| crystal | symmetry | case | method | result |
|---|---|---|---|---|
| Cs2LaTe6YZn2 | C2/m | +2% uniaxial strain parallel to [001] | HSE06 hybrid DFT | calculated band gap 2.29 eV |
| MoNb2P4Ta | P-6m2 | - | DFT (PBE) | average volume per atom 15.6 Å³/atom |